Calculated properties

DFT-PBEsol gives Al4NP2Sb in Amm2 (+4.5% [010]/[001] shear strain) a DOS within ~0.2 eV of EF of 0.192 states/eV per atom, a strain-induced change in total energy of 6.414 meV atom⁻¹ and a tangential stress of 2.379 GPa.

DFT-r2SCAN predicts that the titanium carbide Ti3C2 in R-3m (pressurized to 5 GPa) has a DOS within ~0.2 eV of EF of 0.484 states/eV per atom.